DFT results

Calculations on Ta2CS2 (space group P63mc) with r²SCAN+rVV10 yield a theoretical band gap E$_{g}$ of 0.00 eV.